Calculated properties

When the (100) surface of CaNi2P4 (Fddd) (5.1 Å film) is calculated with HSE06 hybrid DFT (remark: doubtful: it includes the strain energy of another functional's geometry), the surface energy is 0.8 J/m². When the (10-10) facet of Nb2Mn3Al (P6_3/mmc) (thickness t = 8.3 Å) is calculated with r2SCAN meta-GGA (remark: doubtful), the net moment is 0.6 μB per atom. When the neutral point defect Pt_Ag (next to 5 Ag and 7 Pt) in Pt7Ag5 (Pmm2) (36-atom host supercell) is calculated with r2SCAN meta-GGA, the density of states within about 0.4 eV of the Fermi level is 0.747 states/eV per atom. When the neutral point defect V_O in LiMnO2 (Fddd) (32-atom host supercell) is calculated with r2SCAN meta-GGA, the mean outward shift of the defect site's first shell of neighbours is 0.082 Å and the largest shift of a host atom is 0.268 Å.